Simulation summary

- GaAl3N2As2 (Pm), Vac_N^× (next to 4 Al), simulation box of 32 atoms: r2SCAN+SOC DOS near EF (about ±0.4 eV) 0.102 states/eV per atom
- Ti3Si2 (titanium silicide) (P4/mbm), N_i^×, simulation box of 30 atoms: r2SCAN+D3(BJ)-ATM DOS near EF (about ±0.4 eV) 0.575 states/eV per atom